Zr2Hf2Se3STe4 (Cm) | SevenNet-0 (machine-learned potential) (remark: doubtful: it includes the strain energy of another functional's geometry) | alloy formation enthalpy from the P-3m1 parent compounds HfZrSe2Te2 and HfZrS2Te2: -0.670 meV atom⁻¹